crystal & symmetry & functional & result \\
\hline
Sc$_{2}$TiInC & No. 123 & DFT-r2SCAN & logarithmic volume derivative of the magnetic moment 5.98; bulk modulus (K) 117 GPa \\
Na2Ba(SeO3)2 & P-1 & DFT-r2SCAN & VB1–VB2 splitting 0.05 eV \\
Cs$_{3}$KCr$_{2}$Br$_{9}$ & No. 164 & r²SCAN+U+rVV10 & mean Bader charge on cesium atoms 0.86 e; mean Bader charge on potassium atoms 0.81 e; mean Bader charge on chromium atoms 1.41 e; mean Bader charge on bromine atoms -0.69 e \\
BaHgPdF$_{6}$ & No. 5 & r²SCAN with spin–orbit coupling & spin splitting of the valence band 2 meV; spin-orbit-induced spin splitting in the conduction band 10 meV \\
Hf$_{4}$ZnC$_{2}$P & No. 187 & DFT-r2SCAN & interband ε$_{2}$ at 3 eV 13; interband ε$_{2}$ at 5 eV 8.6 \\
HfZr3 & Pmmn & DFT-r2SCAN & interband ε$_{2}$ at 0.5 eV 30; interband ε$_{2}$ at 0.75 eV 55; interband ε$_{2}$ at 1 eV 41; interband ε$_{2}$ at 1.25 eV 38; interband ε$_{2}$ at 1.5 eV 35; interband ε$_{2}$ at 2 eV 29 \\
MgV2O2(BO3) & Pbam & DFT-HSE06 & maximum absolute site-projected moment within V spheres 2.14 μ_B \\
Ca$_{4}$InBi & No. 123 & DFT-r2SCAN & EFG V$_{zz}$ (Ca) -1.76 ×10²¹ V/m²; quadrupole asymmetry parameter for calcium 0.59; Ca quadrupolar coupling magnitude 1.74 MHz; position of the highest-frequency peak in the calcium NQR spectrum 0.359 MHz; EFG V$_{zz}$ (In) 3.55 ×10²¹ V/m²; quadrupole asymmetry parameter for indium 0.00 \\
CaAu$_{4}$In$_{2}$Al & No. 166 & DFT-r2SCAN & In quadrupolar coupling magnitude 169 MHz; position of the highest-frequency peak in the indium NQR spectrum 28.2 MHz; EFG V$_{zz}$ (Al) 1.33 ×10²¹ V/m²; quadrupole asymmetry parameter for aluminum 0.00; Al quadrupolar coupling magnitude 4.73 MHz; position of the highest-frequency peak in the aluminum NQR spectrum 1.42 MHz \\
ordered MoTe$_{0.5}$Se$_{1.5}$ & No. 156 & r²SCAN+rVV10 & 4p orbital population per Se atom (occupied states) 4.2; centroid of the occupied Se 4p PDOS (E$_{VBM}$ = 0) -3.59 eV \\
HfNi$_{15}$Sn$_{4}$ & No. 123 & DFT-r2SCAN & hyperbolic spectral bandwidth Δ(ħω) 0.00 eV; average imaginary part of the interband relative permittivity (800–2500 nm) 60 \\
FrPtIO$_{6}$ & No. 149 & DFT-r2SCAN & 5d orbital population per Pt atom (occupied states) 7.6; centroid of the occupied Pt 5d PDOS (E$_{VBM}$ = 0) -3.42 eV; 5p orbital population per I atom (occupied states) 1.5; centroid of the occupied I 5p PDOS (E$_{VBM}$ = 0) -6.67 eV; 2p orbital population per O atom (occupied states) 4.9; centroid of the occupied O 2p PDOS (E$_{VBM}$ = 0) -3.20 eV \\
RuPd3Pt4 & I4/mmm & DFT-r2SCAN & resistivity × MFP, worst axis 10.5 ×10⁻¹⁶ Ω m² \\
KSnO$_{2}$ & No. 2 & DFT-HSE06 & calculated bandgap energy 3.61 eV \\
Ag$_{5}$Zn$_{6}$Al & No. 71 & DFT-r2SCAN & absorption cross section per unit volume of a small sphere in water from 400 to 700 nm 11 μm²/μm³; absorption cross section per unit volume of a small sphere in water from 700 to 1350 nm 2.5 μm²/μm³ \\
MgAl & No. 88 & DFT-r2SCAN & perceptual lightness L* 92; redness (a*) -1; b* coordinate in CIELAB colour space -1; CIELAB chroma C* 1 \\
PdZn$_{2}$ & No. 63 & DFT-r2SCAN & wavelength at the reflectance minimum 410 nm; dip reflectivity R$_{dip}$ 40 % \\
Hf$_{3}$NiPt$_{2}$Zn$_{3}$ & No. 189 & DFT-r2SCAN & elastic shear modulus 47.9 GPa; Young's modulus E 131 GPa; Poisson's coefficient ν 0.37; density 13.3 g/cc; bulk modulus (K) 162 GPa; universal elastic anisotropy index 1.7 \\
RhPdAuBi & No. 216 & DFT-r2SCAN & real part of the dielectric function at 633 nm -2.9; optical dielectric constant (imaginary part, 633 nm) 19 \\
Rb$_{3}$TaTe$_{2}$Se$_{2}$ & No. 42 & r²SCAN+rVV10 & centroid of the occupied Te 5p PDOS (E$_{VBM}$ = 0) -1.13 eV; 4p orbital population per Se atom (occupied states) 4.8; centroid of the occupied Se 4p PDOS (E$_{VBM}$ = 0) -1.63 eV \\
Ca2BiAs2 & P4/mbm & DFT-HSE06 & calculated band-gap energy (incl. SOC) 0.00 eV \\
C24H20Cl2CuN4O4 & P-1 & DFT-HSE06 & calculated bandgap energy 3.00 eV \\
SrAsO$_{3}$ & No. 8 & DFT-r2SCAN & VB1–VB2 splitting 1.30 eV \\
KAcCu2Sb2 & P-3m1 & r²SCAN+rVV10 & volume 27.7 Å3/atom \\
C$_{15}$H$_{13}$FN$_{2}$S & No. 2 & r²SCAN+rVV10 shifted to the HSE06 gap & refractive index at 589 nm at 46° to the c axis 1.60; refractive index at 589 nm for light polarized at 27° to b 1.97; n(589 nm) at 35° from the a axis 2.19 \\
LiPa$_{2}$UO$_{8}$ & No. 22 & DFT-r2SCAN & 300 K effective density of valence-band states N$_{V}$ 8.6e+20 per cm³; energy offset ΔE to the next same-spin valence band 1.82 eV; separation of the valence-band edges of the two spin channels 1.87 eV \\
In$_{3}$AsS$_{2}$ & No. 71 & DFT-r2SCAN & interband ε$_{2}$ at 3 eV 12; interband ε$_{2}$ at 5 eV 8.0 \\
Rb4CdSi2O7 & P-1 & DFT-r2SCAN & mean Bader charge on rubidium atoms 0.86 e; mean Bader charge on cadmium atoms 1.20 e; mean Bader charge on silicon atoms 3.29 e; mean Bader charge on oxygen atoms -1.60 e \\
VOF3 & P41 & DFT-r2SCAN & 3d orbital population per V atom (occupied states) 2.8; centroid of the occupied V 3d PDOS (E$_{VBM}$ = 0) -2.73 eV; 2p orbital population per O atom (occupied states) 4.3; centroid of the occupied O 2p PDOS (E$_{VBM}$ = 0) -1.17 eV; 2p orbital population per F atom (occupied states) 5.5; centroid of the occupied F 2p PDOS (E$_{VBM}$ = 0) -2.31 eV \\
NaInTeSe & Cc & r²SCAN+rVV10 & closest In–Se contact distance 2.58 angstrom; closest In–Te contact distance 2.79 angstrom; closest Na–Se contact distance 2.91 angstrom \\
AgAu$_{7}$ & No. 225 & DFT-r2SCAN & perceptual lightness L* 83; redness (a*) 19; b* coordinate in CIELAB colour space 24; CIELAB chroma C* 30 \\
La$_{6}$TeO$_{12}$ & No. 148 & GW (G0W0@r²SCAN) & calculated minimum direct energy gap 5.38 eV; Z factor at the valence band edge 0.77; quasiparticle weight at the conduction band minimum 0.81; calculated band-gap energy (incl. SOC) 5.18 eV; calculated direct band gap with SOC 5.38 eV \\